Calculated properties

compound; symmetry; case; functional; remark; ²⁹Si principal hyperfine coupling constant (smallest in magnitude) [MHz]; ²⁹Si A-tensor principal component of second-largest magnitude [MHz]; ²⁹Si HF tensor principal value A_ii (largest in magnitude) [MHz]
4H-SiC; P6₃mc; Ga_Si-Cᵢ pair, 4H polytype, charge 0, spin 1/2, on the quasi-cubic site of Si, about Cs symmetry, nucleus: Si with 4 C at 1.86 to 1.90 Å, 3.27 Å from the atom with the most spin, mean of 2 alike; HSE; "rough, as it's sensitive to the k-mesh; the isotropic part lacks core polarization"; -11.1; -11.3; -11.7
zinc-blende SiGe; F-43m; Ag on Si's site, an ordered alloy, charge -2, spin 1/2, about C1 symmetry, nucleus: Si with 4 Ge at 2.39 to 2.41 Å, 6.06 Å from the atom with the most spin; HSE; the isotropic part lacks core polarization; -16.7; -17.4; -26.7
diamond cubic Si; -; S_Si-Sb_Si pair, charge 0, spin 1/2, about C3v symmetry, nucleus: Si with 4 Si at 2.36 to 2.37 Å, 5.87 Å from the atom with the most spin, mean of 6 alike; HSE; "the cell is far too small for this state; the isotropic part lacks core polarization"; -20.0; -20.4; -21.6
alpha-quartz SiO₂; -; Ge_Si-S_O pair, charge +1, spin 1/2, about C1 symmetry, nucleus: Si with 3 O at 1.58 to 1.59 Å and 1 S at 2.18 Å, 2.18 Å from the atom with the most spin; HSE; the isotropic part lacks core polarization; 19.5; 19.7; 21.0
β-Si₃N₄; -; Hg_Si, charge 0, spin 1, about Cs symmetry, nucleus: Si with 4 N at 1.72 to 1.73 Å, 1.73 Å from the atom with the most spin; HSE; the isotropic part lacks core polarization; 13.2; 13.9; 13.9
zircon-type HfSiO₄; -; Fe_Hf, charge -2, spin 2, about D2d symmetry, nucleus: Si with 4 O at 1.60 to 1.64 Å, 2.99 Å from the atom with the most spin, mean of 2 alike; HSE; the isotropic part lacks core polarization; 0.77; -0.81; 0.98
Si₂N₂O; Cmc2₁; Cr_Si, charge 0, spin 1, about C1 symmetry, nucleus: Si with 1 O at 1.62 Å and 3 N at 1.71 to 1.73 Å, 2.98 Å from the atom with the most spin, mean of 3 alike; HSE; the isotropic part lacks core polarization; -8.78; -9.02; -11.9